Simulation summary

| compound | space group | system | theory | result |
|---|---|---|---|---|
| Ta2NbW3Mo6 | Immm | - | r2SCAN meta-GGA | calculated band-gap energy 0.00 eV |
| BiZrHfSb | - | slab cut parallel to the (11-20) plane, thickness ~10 Å, As replacing the outermost Bi atoms | GGA-PBEsol | mean nearest-neighbor separation 2.757 angstrom; z_max − z_min of the atomic positions 8.716 angstrom; d_NN between a substituted site and the rest of the film 2.652 angstrom |